crystal; space group; system; theory; HSE06 refractive index at 248 nm; Δn at 248 nm (HSE06 bands)
IrSnGaPtS2; P21, monoclinic; wavelength: 248; HSE06 hybrid DFT; 2.88; 0.547
AgBiS2; P3121; wavelength: 248; HSE06 hybrid DFT; 2.10; 0.430
ordered Ga2Ge0.5Si0.5Te; I-42m, tetragonal; wavelength: 248; HSE06 hybrid DFT; 2.65; 0.037
Pt2GaSbS2; P21; wavelength: 248; HSE06 hybrid DFT; 2.50; 0.139
BiLiS2; R-3m, rhombohedral; wavelength: 248; HSE06 hybrid DFT; 2.87; 0.725
CoFe2As2P4; P-1, triclinic; wavelength: 248; HSE06 hybrid DFT; 3.44; 0.583
BeZn3Al4Sb4Te4; Pm; wavelength: 248; HSE06 hybrid DFT; 3.05; 0.108
Zn2CuCa2AsP2; P63mc, hexagonal; wavelength: 248; HSE06 hybrid DFT; 2.39; 0.315